1. orthorhombic Cu2InGaO4 [No. 51], +3% uniaxial strain along [001]: PBE energy relative to the unstrained cell 5.158 meV/atom, uniaxial stress, positive in tension 4.372 GPa
2. Mo2S3Se [R3m], -2% biaxial strain in the (0001) plane: MACE-MPA-0+D3(BJ) (machine-learned potential) energy relative to the unstrained cell 15.76 meV/atom, mean in-plane stress, positive in tension -7.200 GPa
3. trigonal Ti3Mo3C2N4 [No. 164], +1.2% shear strain between [11-20] and [1-100]: PET-OMat-S (machine-learned potential) energy relative to the unstrained cell 0.662 meV/atom, shear stress 1.756 GPa
4. trigonal WMoAl10 [No. 149], -1% uniaxial strain along [1-100]: EAM (force field) energy relative to the unstrained cell 0.378 meV/atom, uniaxial stress, positive in tension -0.774 GPa